Computed values

PET-OMAD-S (machine-learned potential) run on YZnGa in P63mc, P = 8 GPa finished: volume = 17.7 Å³ per atom
PBEsol run on In3Ga2P2Bi3 in C2 finished: volume = 29.8 Å³ per atom
r2SCAN+D3(BJ) run on tin disulfide in R-3m, +1.5% strain applied along the [1-100] axis finished: volume = 23.2 Å³ per atom
HSE06 run on GaAlNP in P3m1 finished: volume = 15.2 Å³ per atom
PET-OMat-S (machine-learned potential) run on EuIr3B2 in P6/mmm finished: volume = 13.8 Å³ per atom
MACE-MPA-0 (machine-learned potential) run on FeCoB2 in Imm2 finished: volume = 8.4 Å³ per atom
PET-MAD-S 1.6 (machine-learned potential) run on Fr2AgGaF6 in Fm-3m, (111) in-plane biaxial strain of -0.75% finished: volume = 18.1 Å³ per atom
HSE06 run on SrMg3S4 in P4/mmm finished: volume = 20.4 Å³ per atom
PET-OMAD-S (machine-learned potential) run on Ca3Sc2O6 in I4/mmm, P = 6 GPa finished: volume = 12.9 Å³ per atom
PBEsol run on Cd3HgSb4As4 in R3m, +3% biaxial strain in the (0001) plane finished: volume = 25.4 Å³ per atom
r2SCAN run on sodium zinc arsenate in I-4 finished: volume = 14.9 Å³ per atom
r2SCAN run on Ti2N2O in C2/m finished: volume = 10.9 Å³ per atom